Hf0.5Zr0.5O2:Cr (Pca2₁, 12.5% cation-site substitution, 3.12% of O sites vacant for charge balance), zero stress, single Hf14Zr14Cr4O62 SQS cell, homogeneous polarization switching with polar and spacer layers interchanged / r2SCAN+rVV10 / volume per cation at the transition state 33.06 Å^3 / theoretical band gap (at the transition state) 2.00 eV
Hf0.25Zr0.75O2:Sc (Pca2₁, 12.5% cation-site substitution, 3.12% of O sites vacant for charge balance), zero external stress, single Zr21Hf7Sc4O62 SQS cell, concerted ferroelectric switching via tetragonal geometry / r2SCAN+rVV10 / volume per cation at the transition state 33.53 Å^3 / theoretical band gap (at the transition state) 4.26 eV
Hf0.75Zr0.25O2:Ca (Pca2₁, 3.12% cation-site substitution, 1.56% of O sites vacant for charge balance), zero external stress, single Hf23Zr8CaO63 SQS cell, concerted ferroelectric switching via tetragonal geometry / r2SCAN+rVV10 / volume per cation at the transition state 33.49 Å^3 / theoretical band gap (at the transition state) 4.38 eV
Hf0.5Zr0.5O2 (Pbcn, SG 60), in-plane lattice fixed to the polar phase's (101) plane at +2% biaxial strain, most stable orientation of this phase, one Hf16Zr16O64 special quasirandom structure / r2SCAN+rVV10 / volume per cation 35.91 Å^3 / average in-plane normal stress, (σ_1 + σ_2)/2, tension positive -2.6 GPa